DFT results

| Crystal | Space group | System | Method | Result |
|---|---|---|---|---|
| Cs2U3O8(TeO3)2 | P-1, No. 2 | - | DFT-r2SCAN | distance to the next valence band 0.30 eV |
| Ta6Mn5Co | Immm, No. 71 | - | DFT-r2SCAN | states at Fermi level with spin-orbit coupling 0.22 per eV per atom; cohesive energy with spin-orbit coupling 5.63 eV/atom |
| Co5IrGa6 | Cmmm, No. 65 | - | DFT-r2SCAN | states at the Fermi level 0.27 per eV per atom |
| C5H4N2O2 | Pnma, No. 62 | - | r²SCAN+rVV10 | electron effective mass 2.10 m_e |
| Mg4Pd2AgAu | R-3m | - | DFT-r2SCAN | shear modulus 32.6 GPa; Young's modulus 87.5 GPa; Poisson ratio 0.34; density 7.65 g/cm³; hydrostatic bulk modulus 92.0 GPa; universal anisotropy index 2.8 |
| CsK2LiI4 | Cmcm, No. 63 | - | r²SCAN+rVV10 | nearest neighbours (Li–I) 2.72 Å; nearest neighbours (K–I) 3.41 Å; nearest neighbours (Cs–I) 3.88 Å |
| Ca8Ir2Pd | Cm, No. 8 | 193Ir Mössbauer spectrum | DFT-r2SCAN | isomer shift against Ir metal (Ir) 2.23 mm/s |
| TaNiPt6 | Fmmm, No. 69 | - | DFT-r2SCAN | quadrupole coupling size (Ni) 16.7 MHz; highest NQR line (Ni) 8.34 MHz |
| WFe2B4 | Immm, No. 71 | - | DFT-r2SCAN | elastic constant (C44) 178 GPa; elastic constant (C55) 212 GPa; elastic constant (C66) 224 GPa |
| YIrSn3 | I4mm, No. 107 | - | DFT-r2SCAN | states at the Fermi level 0.27 per eV per atom |
| FeIn2S4 | I-42m | - | r²SCAN+rVV10 | band centre from the valence band top (filled shells, S 3p) -3.43 eV |
| C10H10AuCl5N2 | Ibam | - | r²SCAN+rVV10 | hole mass (along c) 1.3 m_e |
| La2Ru2In | C2/c, No. 15 | - | DFT-r2SCAN | elastic constant (C44) 32.9 GPa; elastic constant (C55) 32.3 GPa; elastic constant (C66) 32.6 GPa; elastic constant (C15) -6.7 GPa; elastic constant (C25) 7.4 GPa; elastic constant (C35) 3.6 GPa |
| AgBiO2 | C2/m | - | DFT-r2SCAN | gap slope with pressure -57.4 meV/GPa; theoretical gap slope with log volume 2.58 eV; hydrostatic bulk modulus 44.9 GPa |
| orthorhombic palladium diselenide | - | - | r²SCAN+rVV10 | electrons per atom (filled shells, Pd 4d) 9.0; band centre from the Fermi level (filled shells, Pd 4d) -3.42 eV; electrons per atom (filled shells, Se 4p) 4.2; band centre from the Fermi level (filled shells, Se 4p) -4.38 eV |
| HfRh4Zn3 | R-3m | - | DFT-r2SCAN | shear modulus 75.9 GPa; Young's modulus 202 GPa; Poisson ratio 0.33; density 11.5 g/cm³; hydrostatic bulk modulus 196 GPa; universal anisotropy index 0.47 |
| KSnAs | P63mc | - | r²SCAN+rVV10 | elastic constant (C11) 63.9 GPa; elastic constant (C12) 20.4 GPa; elastic constant (C13) 17.2 GPa; elastic constant (C33) 44.6 GPa; elastic constant (C44) 19.1 GPa |
| Rb2CuMnSe4 | Fddd | - | r²SCAN+SOC | magnetic anisotropy constant 0.095 MJ/m³; magnetic anisotropy energy 0.13 meV per magnetic atom; spin magnetisation 0.10 T |
| AuSbS3 | P21/c, No. 14 | - | r²SCAN+rVV10 | elastic constant (C44) 15.0 GPa; elastic constant (C55) 15.3 GPa; elastic constant (C66) 6.9 GPa; elastic constant (C15) 8.4 GPa; elastic constant (C25) -4.0 GPa; elastic constant (C35) 1.8 GPa |
| LaMgAgAl | F-43m, No. 216 | - | DFT-r2SCAN | colour CIELAB (L*) 81; colour CIELAB (a*) 0.00; colour CIELAB (b*) -1; colour CIELAB (C*) 1 |
| Ca4PtAg3 | Pm, No. 6 | - | DFT-r2SCAN | absorption of a small sphere in water (400 to 700 nm) 35 μm²/μm³; absorption of a small sphere in water (700 to 1350 nm) 6.6 μm²/μm³ |
| silver orthovanadate | P-43n, No. 218 | - | DFT-HSE06 | theoretical least direct gap 2.30 eV; theoretical band gap with spin-orbit coupling 2.08 eV |
| SrAg2SiSe4 | I222, No. 23 | - | r²SCAN+rVV10 | electron density of states mass 0.24 m_e; effective density of conduction states at 300 K 2.9e+18 per cm³; distance to the next conduction band 1.50 eV; hole mass 0.35 m_e; hole density of states mass 0.37 m_e; effective density of valence states at 300 K 5.6e+18 per cm³ |
| YRhP | I41md, No. 109 | - | DFT-r2SCAN | unscreened plasma energy of free electrons 3.73 eV; least unscreened plasma energy over polarisations 2.94 eV; lowest plasmon 16.85 eV; plasmonic quality −ε1/ε2 at 633 nm 0.03; sunlight absorbed by an opaque piece 46 %; daylight through a 10 nm film 28 % |
| PdSb2O4 | P4/ncc | - | DFT-r2SCAN | unscreened plasma energy of free electrons 0.83 eV; least unscreened plasma energy over polarisations 0.75 eV; lowest plasmon 0.44 eV; width of clear window above plasmon 0.23 eV; sunlight absorbed by an opaque piece 81 %; daylight through a 10 nm film 77 % |
| LiAc2CoO6 | I4/mmm | - | r²SCAN+U | formation energy -2.59 eV/atom |
| PdCu2Au | I4/mmm, No. 139 | - | DFT-r2SCAN | interband ε2 (0.5 eV) 8.6; interband ε2 (0.75 eV) 6.8; interband ε2 (1 eV) 15; interband ε2 (1.25 eV) 24; interband ε2 (1.5 eV) 26; interband ε2 (2 eV) 15 |
| Li3SbSe4 | I-42m, No. 121 | - | r²SCAN+rVV10 | field gradient Vzz (Sb) 0.44 ×10²¹ V/m²; field gradient's asymmetry (Sb) 0.00; quadrupole coupling size (Sb) 5.73 MHz; highest NQR line (Sb) 1.72 MHz; field gradient Vzz (Se) 47.9 ×10²¹ V/m²; field gradient's asymmetry (Se) 0.07 |
| BaMg3Si2 | C2/m, No. 12 | - | DFT-r2SCAN | volume 24.1 Å³/atom |
| PdSbO4 | Pnc2, No. 30 | - | DFT-r2SCAN | electrons per atom (filled shells, O 2p) 5.0; band centre from the Fermi level (filled shells, O 2p) -4.37 eV |
| Pd13In3 | Amm2, No. 38 | - | DFT-r2SCAN | electrons per atom (filled shells, Pd 4d) 9.3; band centre from the Fermi level (filled shells, Pd 4d) -2.47 eV; electrons per atom (filled shells, In 5s) 1.0; band centre from the Fermi level (filled shells, In 5s) -6.42 eV; electrons per atom (filled shells, In 5p) 1.9; band centre from the Fermi level (filled shells, In 5p) -3.65 eV |
| MgWRh6 | P4/mmm | - | DFT-r2SCAN | electrons per atom (filled shells, W 5d) 4.7; band centre from the Fermi level (filled shells, W 5d) -3.37 eV; electrons per atom (filled shells, Rh 4d) 8.3; band centre from the Fermi level (filled shells, Rh 4d) -2.81 eV |